Simulation summary

r²SCAN predicts that AgAuBi in F-43m has an Im ε_inter at ħω = 0.5 eV of 27, an Im ε_inter at ħω = 0.75 eV of 31, an Im ε_inter at ħω = 1 eV of 20, an Im ε_inter at ħω = 1.25 eV of 11, an Im ε_inter at ħω = 1.5 eV of 4.6 and an Im ε_inter at ħω = 2 eV of 11.